Task: estimate the GGA-PBE result for stangersite (SnGeS3) in No. 14.
Answer: ΔEf -0.40 eV/atom

Q: What does GGA-PBE give for CsTl4F5 in Ama2?
A: The ΔEf is -1.89 eV/atom.

Task: estimate the r2SCAN+U result for NiF4 in No. 139.
Answer: ΔEf -1.33 eV/atom

Q: What does r2SCAN+rVV10 give for HfOF2 in No. 98?
A: The ΔEf is -3.87 eV/atom.

Task: estimate the r2SCAN+U+rVV10 result for WRe3N4Cl8 in No. 5.
Answer: ΔEf -0.47 eV/atom

Q: What does HSEsol give for BaCaHg2O4 in R-3m?
A: The ΔEf is -1.71 eV/atom.

Task: estimate the r2SCAN meta-GGA result for Cs2LiAlH6 in No. 164.
Answer: ΔEf -0.38 eV/atom

Task: estimate the r2SCAN meta-GGA result for MnSnTe2 in No. 141.
Answer: ΔEf -0.35 eV/atom

Q: What does r2SCAN meta-GGA give for Pa2Pt5In4 in No. 160?
A: The ΔEf is -0.79 eV/atom.

Q: What does r2SCAN meta-GGA give for CsCo2F7 in No. 55?
A: The ΔEf is -2.36 eV/atom.

Task: estimate the r2SCAN+rVV10 result for UVO5 in Pma2.
Answer: ΔEf -3.04 eV/atom

Task: estimate the r2SCAN+U result for FeSi(PO4)2 in C2/m.
Answer: ΔEf -2.46 eV/atom